First-principles data

Calculations on B2 Mo2 Ta1 (P4/mbm) with HSE06 hybrid DFT yield a calculated E_gap of 0.00 eV.
Calculations on Ga2Al4P3Sb3 (P-4m2) (P-4m2 order with 22% unlike pairs) with AM05 yield a calculated E_gap of 0.49 eV.